DFT results

formula & symmetry & system & theory & remark & result \\
\hline
ordered W$_{0.75}$Mo$_{0.25}$ & Cmmm, orthorhombic & - & r2SCAN & doubtful & mean Fermi velocity 7.896 10⁵ m/s \\
ScIn$_2$Cu$_3$O$_6$ (scandium indium copper oxide) & C2/m, monoclinic & (010) face, 4.9 Å thick & r²SCAN+D3(BJ)-ATM & - & calculated smallest direct gap 0.968 eV \\